Calculations on AlGa<sub>2</sub>P<sub>3</sub> in No. 119 with r2SCAN+D3(BJ) yield a compression modulus of 93 GPa.
With PBE+D3(BJ), we obtain for antiperovskite Ca<sub>3</sub>OPb in No. 221 a compression modulus of 54 GPa.
With DFT-PBE, we obtain for ordered Hf<sub>0.5</sub>Ti<sub>0.5</sub>Si in No. 65 a D(E) averaged from about 0.2 eV below to about 0.2 eV above E<sub>F</sub> of 0.530 states/eV per atom.
Calculations on Mg2SnGeO6 in R3 (+2% biaxial strain in the (11-20) plane, other dimensions held) with rigid-ion Morse (force field) yield a strain energy of 11.70 meV per atom and an average in-plane stress (σ<sub>xx</sub> + σ<sub>yy</sub>)/2 (tensile > 0) of 8.582 GPa.
With MACE-MPA-0 (machine-learned potential), we obtain for elpasolite F<sub>6</sub>FeNaRb<sub>2</sub> (remark: without LO-TO splitting) a highest-frequency Γ mode without LO–TO splitting of 449 1/cm.
With GW (G₀W₀@PBE), we obtain for ordered GaP<sub>0.5</sub>As<sub>0.5</sub> in No. 6 (-1.2% biaxial strain parallel to (010)) a theoretical E<sub>g</sub> (direct) of 1.589 eV. Experimentally, GaP0.5As0.5 (alloy, F-43m) has a smallest direct gap of 2.04 eV (polycrystal, 1e+17 carriers per cm³, 300 K, electroreflectance).
With DFT-PBE, we obtain for HfZrCrN3 in P3m1 (on the lattice of HfZrTiN3) a D(E) averaged from about 0.2 eV below to about 0.2 eV above E<sub>F</sub> of 0.336 states/eV per atom, a spin polarization near the Fermi level of -9.70 % and a largest local magnetic moment (spin contribution) of 2.241 μB.
With rigid-ion Morse (force field), we obtain for Ba3TiO5 in I4/mcm (+1% biaxial strain in the (110) plane) a strain energy of 1.239 meV per atom and an average in-plane stress (σ<sub>xx</sub> + σ<sub>yy</sub>)/2 (tensile > 0) of 1.077 GPa.